DFT results

1. 2H-WSe2 in P6_3/mmc, hexagonal, N-on-Se substitution next to a Ta-on-W substitution, 2H polytype, at the measured lattice, charge 0, atom: Ta with 1 N at 2.02 Å and 5 Se at 2.58 to 2.62 Å, part of the defect: HSE06 ΔSCF on r²SCAN geometries (remark: such values missed their lab check, which had only other elements; the frozen core may make Ta's shifts 10 to 20% too large) ΔEB(Ta 4f) relative to Ta_W (q = -1) 0.56 eV